Computed values

- La₂Rh₃Ge in R3̄m, (0001) in-plane biaxial strain of -4.5%: WC average DOS within approximately ±0.2 eV of the Fermi level 0.614 states/eV per atom
- ScZr₃O in Pm3̄m: r²SCAN average DOS within approximately ±0.2 eV of the Fermi level 0.976 states/eV per atom, direction-averaged Drude plasma frequency 4.171 eV, ρ × λ (directional average) 10.25 10⁻¹⁶ Ω m²
- MoRuIrO₆ in P3m1, (0001) in-plane biaxial strain of +0.5%: r²SCAN average DOS within approximately ±0.2 eV of the Fermi level 0.247 states/eV per atom, spin polarisation near the Fermi level 10.35 %, maximum site-projected spin moment 1.367 μ_B, E(ε) − E(0) 0.829 meV atom⁻¹, mean biaxial stress (tension positive) 2.746 GPa
- Ca2AgAu in Amm2: MVS average DOS within approximately ±0.2 eV of the Fermi level 0.580 states/eV per atom, mean carrier speed at the Fermi energy 5.418 10⁵ m/s
- Mo3Ir in P2/m: GGA-PBEsol average DOS within approximately ±0.2 eV of the Fermi level 0.973 states/eV per atom, mean carrier speed at the Fermi energy 4.067 10⁵ m/s
- Ca₃MgO in Pm3̄m, lattice parameters set to Ba₃MgO values: WC average DOS within approximately ±0.2 eV of the Fermi level 0.595 states/eV per atom
- VTiSiC₃ in P3m1, at p = 6 GPa: BEEF-vdW average DOS within approximately ±0.2 eV of the Fermi level 0.440 states/eV per atom
- TiCu₂Al in P2/m: r²SCAN average DOS within approximately ±0.2 eV of the Fermi level 0.798 states/eV per atom, mean carrier speed at the Fermi energy 3.272 10⁵ m/s, direction-averaged Drude plasma frequency 4.606 eV, ρ × λ (directional average) 9.555 10⁻¹⁶ Ω m²
- BaSi₂ in P6/mmm: DFT-LDA average DOS within approximately ±0.2 eV of the Fermi level 0.560 states/eV per atom, mean carrier speed at the Fermi energy 5.504 10⁵ m/s
- Ti₂GeN in R3̄m: HISS average DOS within approximately ±0.2 eV of the Fermi level 0.418 states/eV per atom, mean carrier speed at the Fermi energy 5.837 10⁵ m/s, Hill-averaged shear modulus G_H 45.04 GPa, VRH Young's modulus 125.2 GPa, C11 295.0 GPa, C12 157.6 GPa
- Mg2CuAu4 in I4/mmm: HSEsol (remark: doubtful) average DOS within approximately ±0.2 eV of the Fermi level 0.267 states/eV per atom
- Pd₂Ag₂Al in I4/mmm, shear strain of +3% between the [100] and [001] directions: HSE average DOS within approximately ±0.2 eV of the Fermi level 0.216 states/eV per atom, E(ε) − E(0) 2.547 meV atom⁻¹, τ 1.729 GPa
- BaZn₂GaSi in I4mm: HSE average DOS within approximately ±0.2 eV of the Fermi level 0.270 states/eV per atom
- Fe₇Co in R3̄m: HSE average DOS within approximately ±0.2 eV of the Fermi level 0.404 states/eV per atom, spin polarisation near the Fermi level -46.24 %, maximum site-projected spin moment 3.210 μ_B
- CsNaHgF6 in P312: r2SCAN+SOC average DOS within approximately ±0.2 eV of the Fermi level 1.210 states/eV per atom
- PdNiSi₂ in Pmm2: GGA-PBEsol average DOS within approximately ±0.2 eV of the Fermi level 0.285 states/eV per atom, mean carrier speed at the Fermi energy 6.259 10⁵ m/s, Hill-averaged shear modulus G_H 47.86 GPa, VRH Young's modulus 131.8 GPa, direction-averaged Drude plasma frequency 5.320 eV, ρ × λ (directional average) 12.90 10⁻¹⁶ Ω m²
- Ti₄MoRu₃ in P4/mmm: HSE average DOS within approximately ±0.2 eV of the Fermi level 0.434 states/eV per atom
- LaIrSb in P6₃/mmc: r2SCAN+rVV10 average DOS within approximately ±0.2 eV of the Fermi level 0.958 states/eV per atom
- Hf5Co3 in P4/mmm: r²SCAN average DOS within approximately ±0.2 eV of the Fermi level 0.739 states/eV per atom, spin polarisation near the Fermi level -0.37 %, maximum site-projected spin moment 1.481 μ_B
- Mg₃PtZn₂ in P4/mmm: GGA-PBEsol average DOS within approximately ±0.2 eV of the Fermi level 0.289 states/eV per atom, C11 75.23 GPa, C12 84.34 GPa, C13 54.36 GPa, C33 111.8 GPa, C44 60.65 GPa
- Mg₃Cu₂ in P3̄m1, lattice parameters set to Mg₃Zn₂ values: DFT-LDA average DOS within approximately ±0.2 eV of the Fermi level 0.480 states/eV per atom
- Mo₃N₂ in R3̄m: r²SCAN average DOS within approximately ±0.2 eV of the Fermi level 0.521 states/eV per atom
- Lu₃Zn₂Ga in P4/mmm, lattice parameters set to Y₃Zn₂Ga values: HSEsol average DOS within approximately ±0.2 eV of the Fermi level 0.480 states/eV per atom
- Ta₃W₂Ru in Cmm2: optB88-vdW average DOS within approximately ±0.2 eV of the Fermi level 0.840 states/eV per atom